DFT results

According to r2SCAN+rVV10, a gain peak (mostly the O-H stretch of OH bonded to Si) in the infrared difference spectrum (after less before, reacting groups only, field normal to the surface, 20 cm-1 line width) of the step O-H* + RuCpEt(CO)2 → O-Ru(C5H5)(CO)2* + C2H6 on hydroxylated (101) face of α-cristobalite SiO2 with 4.9 OH nm⁻² present as single silanols (computational cell 1.6 nm² in area) (remark: such values missed their lab check in r2SCAN+rVV10; the product may have lower forms) has a wave number (harmonic) of 3795 cm-1.